Calculated properties

Within DFT (r2SCAN), LiGeSbTe₃ [Imm2] is found to have a formation energy per atom of -0.33 eV atom⁻¹.

the Li-Hg-Bi compound Li₄HgBi₃ [P4/mmm] was studied in r2SCAN+rVV10, where its compression modulus equals 37 GPa.

the scandium tin nitride Sc₃SnN₂ [P6₃/mmc] was studied in DFT (r2SCAN), where its formation energy per atom equals -1.68 eV atom⁻¹.

Within Boltzmann equation in r2SCAN, HoScO3 [Pnma] is found to have a coherence fraction κC/(κP + κC) at 300 K from r2SCAN BTE calculations of 17.25 %, a max/min LTC anisotropy at 300 K (DFT-r2SCAN + BTE) of 1.03, a lattice thermal conductivity along the least conductive direction at 300 K (r2SCAN) of 2.85 W/m-K, a r2SCAN Boltzmann-equation mean phonon linewidth relative to frequency at 300 K of 4.23 % and an average lattice thermal conductivity at 300 K from the Boltzmann transport equation with r2SCAN of 2.88 W/m-K.

Within DD-r2SCANH with spin-orbit coupling, the strontium chromium oxide SrCrO₄ [P2₁/c] is found to have an energy by which the lowest direct gap exceeds the band gap with the DD-r2SCANH functional of 0.03 eV.

Li₃Nb₃TeO₁₂ [P1] was studied in DFT (r2SCAN), where its V/N equals 11.0 Å³ per atom.

Within DFT (r2SCAN), Li₂CaSiO₄ [I-42m] is found to have a shear modulus of 60 GPa and a Young's modulus E of 151 GPa.

MgZnSi2P4 [I-4] was studied in DD-r2SCANH with spin-orbit coupling, where its calculated band-gap energy equals 2.16 eV.

the yttrium bismuth telluride Y₅Bi₄Te [I4/m] was studied in r2SCAN+rVV10, where its plasma frequency ωp along a equals 3.08 eV, its plasma frequency along the b axis equals 3.08 eV, its c-axis plasma energy ħω_p equals 3.16 eV and its largest principal value of the plasma frequency tensor equals 3.16 eV.

Within DFT (r2SCAN), Sr4MoO6 [R-3c] is found to have a compression modulus of 103 GPa.

the bismuth molybdenum oxide Bi₂MoO₆ [Cmce] was studied in DFT (r2SCAN), where its formation energy per atom equals -1.69 eV atom⁻¹.

Within DD-RSH-CAM with spin-orbit coupling, Ca4Al6O12Te [I-43m] is found to have a calculated bandgap difference (lowest direct − fundamental, DD-RSH-CAM) of 0.00 eV.

wolframite-type MnMoO₄ was studied in r2SCAN+U+rVV10, where its calculated direct band gap equals 1.82 eV and its calculated band gap with SOC equals 1.71 eV.

Within r2SCAN+rVV10, the Ca-Ac-Hg compound CaAcHg₂ [Fm-3m] is found to have a shear modulus of 20 GPa and a Young's modulus E of 53 GPa.

Sr5V3O13 [P63/m] was studied in DFT (r2SCAN), where its largest atomic magnetic moment equals 0.89 μ_B, its magnetic polarization J equals 0.00 T and its energy change from FM to the most stable non-FM ordering equals -5 meV per magnetic atom.

Within r2SCAN, from the Fermi surface, the Li-Cu compound LiCu₆ [R-3] is found to have an average Drude plasma frequency of 7.50 eV.

The (110) surface plane of scandium gallium germanide Sc₂GaGe [Amm2] was studied in DFT (r2SCAN), where its γ_surf equals 1.25 J m-2.

Within DFT (r2SCAN), the tungsten aluminum germanide W₂Al₃Ge [P1] is found to have a formation energy per atom of -0.09 eV atom⁻¹.

Experiment gives LaTa3O9 (perovskite) a band gap of 3.87 eV. LaTa3O9 [Pnma] was studied in r2SCANh, where its calculated direct band gap equals 4.16 eV, its calculated band gap with SOC equals 4.12 eV, its density equals 8.70 g/cm3 and its energy relative to the most stable decomposition products equals -4 meV per atom.

the barium titanium oxide BaTi₆O₁₃ [P-1] (gap: HSE06, wavelength: 589, thickness: 500) was studied in r2SCAN with independent particles and HSE06's gap, at 589 nm, where its refractive index n at 589 nm (below the direct band gap) equals 2.341 and its optical birefringence at λ = 589 nm (provided ħω is below the direct bandgap) equals 0.061.

Within DFT (r2SCAN), a (112)-oriented ordered In₀.₅Al₀.₅Sb surface [P-4m2] is found to have a γ_surf of 0.53 J m-2.

the Hg-In compound Hg₈In [I4/mmm] was studied in r2SCAN, for the best-conducting or the mean polarisation (remark: above a zero of ε1 at 1.32 eV that is too damped to count), where its energy of the lowest-lying plasmon mode for the most conducting or the mean polarization equals 8.67 eV.

the Y-Ru-Ga compound YRuGa₂ [Pnma] was studied in DFT-PBEsol, where its magnetization M equals 0.00 Bohr magnetons per atom.

the barium tungsten oxide BaW₂O₆ [Cmcm] (temperature: 300) was studied in DFT (r2SCAN), where its proportion of heat-carrying phonon scattering due to four-phonon interactions in an r2SCAN BTE calculation at 300 K equals 4.3 % and its MFP below which phonons contribute 50% of κ_lat at 300 K (r²SCAN, BTE) equals 19.4 nm.